DFT results

| Crystal | Symmetry | Functional | Magnetic moment per atom [μ_B/atom] |
|---|---|---|---|
| rhombohedral PdRuF6 | R-3, no. 148 | DFT-PBEsol | 0.0 |
| cubic MoTlF6 | Fm-3m, no. 225 | DFT-HSE06 | 0.1 |